First-principles data

CoO(acac)(a) → CoO(a) + acac(a) on cobalt(0001), acac: acetylacetonate / harmonic transition-state theory on rev-vdW-DF2 (remark: this method missed its lab check on barriers; the saddle has no imaginary mode on a rigid slab) / log10 of the rate constant of the forward reaction in s⁻¹ at 200 °C: 3.7 / log10 of the rate constant of the forward reaction in s⁻¹ at 300 °C: 5.0 / log10 of the rate constant of the forward reaction in s⁻¹ at 400 °C: 6.0 / lg(k_rev/s⁻¹) at 300 °C, site-normalised, unit coverages: 9.5
elementary step CHNH₂* → CNH₂* + H* at the Si/Ti-terminated (0001) surface of Ti₅Si₃ / harmonic transition-state theory on RPBE//rev-vdW-DF2 (remark: the program warned about an electronic state; its magnetic state may differ from rev-vdW-DF2's) / log10 of the rate constant of the forward reaction in s⁻¹ at 200 °C: 5.9 / log10 of the rate constant of the forward reaction in s⁻¹ at 300 °C: 7.2 / log10 of the rate constant of the forward reaction in s⁻¹ at 400 °C: 8.1
the reaction CH3C(O)CHC(CH2)O* → CH2C(O)CHC(CH2)O* + H* on Ni/Si-terminated NiSi(010) (axes b < a < c) / harmonic transition-state theory on r²SCAN+rVV10//rev-vdW-DF2 (remark: the same calculation in rev-vdW-DF2 missed its lab check on barriers) / log10 of the rate constant of the forward reaction in s⁻¹ at 200 °C: 4.3 / log10 of the rate constant of the forward reaction in s⁻¹ at 300 °C: 5.7 / log10 of the rate constant of the forward reaction in s⁻¹ at 400 °C: 6.8 / lg(k_rev/s⁻¹) at 300 °C, site-normalised, unit coverages: 4.8
elementary step *Al(N(CH₃)₂)3Br → *Al(N(CH₃)₂)3 + *Br over the Al-terminated Al₃Ti (110) facet / harmonic transition-state theory on optB88-vdW//rev-vdW-DF2 (remark: the same calculation in rev-vdW-DF2 missed its lab check on barriers) / log10 of the rate constant of the forward reaction in s⁻¹ at 200 °C: 5.7 / log10 of the rate constant of the forward reaction in s⁻¹ at 300 °C: 7.1 / log10 of the rate constant of the forward reaction in s⁻¹ at 400 °C: 8.1 / lg(k_rev/s⁻¹) at 300 °C, site-normalised, unit coverages: 3.9
the reaction TaF3* → TaF2* + F* on N-terminated ε-TaN(10-11) / harmonic transition-state theory on RPBE//rev-vdW-DF2 / log10 of the rate constant of the forward reaction in s⁻¹ at 200 °C: 9.2 / log10 of the rate constant of the forward reaction in s⁻¹ at 300 °C: 9.8 / log10 of the rate constant of the forward reaction in s⁻¹ at 400 °C: 10.3 / lg(k_rev/s⁻¹) at 300 °C, site-normalised, unit coverages: 3.9 / common logarithm of the reaction probability per molecule striking the surface from the gas at 300 °C: 0.0
*CHNH₂ → *CHNH + *H over Mo(111) / harmonic transition-state theory on rev-vdW-DF2 (remark: this method missed its lab check on barriers) / log10 of the rate constant of the forward reaction in s⁻¹ at 200 °C: 7.7 / log10 of the rate constant of the forward reaction in s⁻¹ at 300 °C: 8.7 / log10 of the rate constant of the forward reaction in s⁻¹ at 400 °C: 9.4 / lg(k_rev/s⁻¹) at 300 °C, site-normalised, unit coverages: 1.1
the reaction cyclo[C(CH2)CHCHCHCH]* → cyclo[C(CH2)CCHCHCH]* + H* on Al/Sc-terminated Al3Sc(111) / harmonic transition-state theory on optB88-vdW//rev-vdW-DF2 (remark: the same calculation in rev-vdW-DF2 missed its lab check on barriers) / log10 of the rate constant of the forward reaction in s⁻¹ at 200 °C: -1.7 / log10 of the rate constant of the forward reaction in s⁻¹ at 300 °C: 0.9 / log10 of the rate constant of the forward reaction in s⁻¹ at 400 °C: 2.7 / lg(k_rev/s⁻¹) at 300 °C, site-normalised, unit coverages: 0.7 / common logarithm of the reaction probability per molecule striking the surface from the gas at 300 °C: 0.0
the reaction AlH3(N(CH3)3)* → AlH2(N(CH3)3)* + H* on Al-terminated θ-CuAl2(001) precovered with 21.9 Cu per nm², 1.46 nm² cell / harmonic transition-state theory on rev-vdW-DF2 (remark: this method missed its lab check on clean surfaces' barriers; the surface itself rearranges; the layer rearranges into a lower form than its reference; an adsorbed state may be short-lived; it may split as it lands; the layer has a lower arrangement that the search missed; the barrier may be far too high, as the path may not begin at the reactant's lowest pose; counts from the reactant's rearranged layer; the top may be too high, as its layer is in a higher form than the reactant's; the layer is metastable; may be too fast, as any rise to the separated fragments isn't counted) / log10 of the rate constant of the forward reaction in s⁻¹ at 200 °C: 8.6 / log10 of the rate constant of the forward reaction in s⁻¹ at 300 °C: 9.4 / log10 of the rate constant of the forward reaction in s⁻¹ at 400 °C: 9.9